Calculations on an O atom (bonded to 1 In and 2 Ga; 3.10 Å from the defect) at an O vacancy (charge +2; the missing O was bonded to 1 In and 2 Ga; nearest metals Ga at 1.6 Å, Ga at 2.1 Å, In at 2.3 Å, In at 3.3 Å and Zn at 3.6 Å) in InGaZnO4 quenched into the amorphous state at 270 K ps⁻¹ with HSE06 on r²SCAN geometries (remark: such values missed their lab check; a learned potential made the glass; includes a lasting rearrangement of the glass) yield a ¹⁷O quadrupole coupling C_Q (eQV_zz/h) of 5.90 MHz.